DFT results

## NaOH in Pbcm
HSE results
formation enthalpy: -1.35 eV atom⁻¹
measured: NaOH (α, Cmcm): formation enthalpy = -426.6 kJ/mol (298 K)

## Ba₂WO₅ in P4mm, #99
r²SCAN results
cell volume per atom: 17.8 A^3/atom

## TlScTe₂ in I4/mcm, #140
r2SCAN+rVV10 results
cell volume per atom: 33.4 A^3/atom

## CaRhGeH in P4/nmm, #129
GGA-PBEsol results
ρ(300 K): 20.0 μΩ·cm

## MoMn2B in Cmcm
r²SCAN results
elastic shear modulus: 132.1 GPa
elastic modulus: 318 GPa

## KZn₄P₃ in R3̄m, #166
r²SCAN results
conduction-band density of states effective mass: 2.418 m0
m*e along the lightest axis: 0.247 m0
maximum directional electron effective mass: 2.301 m0
energy of the next band above the CBM at the same k-point, relative to the CBM: 0.83 eV
DOS effective mass md* for holes: 1.104 m0
mh* along the lightest direction: 0.361 m0

## MgPdCuBe in P4/nmm, #129
phonons alone in r2SCAN, at 300 K results
electron MFP at room temperature from r²SCAN: 12.0 nm

## CuAlTe2 in I-42d
HSE results
computed smallest valence-to-conduction band separation at the same k-point: 2.26 eV
measured: band gap = 2.06 eV (chalcopyrite, 300 K)

## barium thioaluminate in Cccm, #66
r²SCAN results
lattice thermal conductivity along the most conductive direction at room temperature (BTE, r2SCAN): 9.87 W/(m K)
Λ50 at room temperature (phonon BTE, r2SCAN): 20.4 nm
lattice contribution to the thermal conductivity at room temperature (directional average, single isotope per element, r2SCAN + BTE): 4.95 W/(m K)
r2SCAN BTE 4ph share of heat-carrying phonon scattering at room temperature: 8 %

## Mg₂PtAl in F4̄3m, #216
GGA-PBEsol results
cell volume per atom: 16.0 A^3/atom

## RbSbB₆O₁₂ in P2₁3, #198
r2SCAN+rVV10 results
formation enthalpy: -2.36 eV atom⁻¹

## WBeP₂ in R3m, #160
r²SCAN results
cell volume per atom: 14.8 A^3/atom

## Cs₃HfTe₃I in P6₃, #173
derived from perturbation theory for the dielectric response (r2SCAN) results
largest principal refractive index: 3.13
maximum principal-axis Born charge Z* for Hf: 5.65 e

## ZrCuSi₂ in P4/nmm, #129
r²SCAN results
D_calc: 5.66 g/cm^3
energy of cohesion: 5.27 eV atom⁻¹
DOS at the Fermi level: 0.36 per eV per atom

## vanadium tetraphosphide in C2/c, #15
GGA-PBEsol results
D_calc: 3.79 g/cm^3
DOS at the Fermi level: 0.43 per eV per atom

## Ag₂ZnTeI₂ in P3m1, #156, carriers: electrons
PBEsol, with HSE06's band energies results
electron mobility μe along the most favorable axis, from full electron–phonon matrix elements: 540 cm²/(V s)
ab-plane electron mobility μe for tetragonal, trigonal or hexagonal symmetry: 540 cm²/(V s)
electron mobility along the c axis of a tetragonal, trigonal or hexagonal crystal: 430 cm²/(V s)
μ(m*_DOS/m0)^(3/2) for electrons: 31 cm²/(V s)
electron transport lifetime τtr: 47 fs
magnitude of the thermoelectric power α for electron doping of 10¹⁸ cm⁻³ within that model: 260 uV/K